Compound, Space group, Theory, Remark, Energy of mixing from NiSi2 and PdSi2 in the Fm-3m structure [meV/atom]
NiPdSi4, No. 123, DFT-LDA, doubtful: the cell and its end members may not have kept one structure, 14.85